In0.75Ga0.25As/In0.625Al0.375As on InAs(001) | HSE06 + SOC | conduction-band edge of In₀.₆₂₅Al₀.₃₇₅As above that of In₀.₇₅Ga₀.₂₅As 0.467 eV | valence-band edge of In₀.₇₅Ga₀.₂₅As above that of In₀.₆₂₅Al₀.₃₇₅As 0.152 eV | theoretical band gap of In₀.₇₅Ga₀.₂₅As 0.226 eV | theoretical band gap of In₀.₆₂₅Al₀.₃₇₅As 0.845 eV
aluminum(110) [Fm3̄m]/ditantalum nitride (101̄0) [P3̄1m] stack, lattice match 3 | r²SCAN+rVV10 | work of interfacial separation 3.32 J m-2 | shortest nearest-neighbor distance across the interface 2.01 Å | work function difference (Al minus Ta₂N) 0.0350 eV
Ru(0001) on YTaO4(010) (M′-fergusonite structure) | r²SCAN+rVV10 (remark: this method failed a lab check: a work of adhesion's change between two substrates) | work of separation (WoS) 0.990 J m-2 | W_adh (upper limit 2 × metal surface energy) 0.986 J m-2 | contact angle (CA) 134 degrees
Im-3m Na(100) on Pnnm PtO2(110) | r²SCAN+rVV10 (remark: this method failed a lab check: work of separation) | work of interfacial separation 3.15 J m-2